Computed values

## Nb4WSi3 [I4/mcm], (111) surface
r2SCAN results
surface energy: 2.51 J/m²

## Cu<sub>6</sub>S<sub>8</sub>Se<sub>4</sub>Sn<sub>3</sub>Zn<sub>3</sub> [Cm], (10-2) surface plane
r2SCAN results
remark: may be polar
surface energy: 0.48 J/m²